Simulation summary

formula; space group; system; theory; lattice parameter a [Å]; b-axis length [Å]; length of lattice vector c [Å]; ⟨dNN⟩ at the dopant site [Å]; relative change in volume per atom [%]
orthorhombic strontium zinc oxide Sr2ZnO3; Immm; substitutional P impurity at the O site (next to 1 Zn), 1/15 substitution; DFT-HSE06; 3.538; 4.103; 13.09; 2.175; 6.006